Crystal	System	Functional	Mixing energy relative to isostructural In5GaTe6 and In5AlTe6 sheets [meV/atom]
In10AlGaTe12	2D sheet	r2SCAN	-0.192